According to PBE+D3(BJ), Mo3 Re1 S8 (Imm2) ((001) biaxial strain, ε = +2%) has a longest distance from Re to its first shell of neighbours of 2.409 Å and a strain normal to the (001) plane of -0.554 %.
According to PBEsol, Re1 S4 Zn1 (P2/m) (pressurized to 6 GPa) has a longest distance from Re to its first shell of neighbours of 2.339 Å and a change in volume of -4.494 %.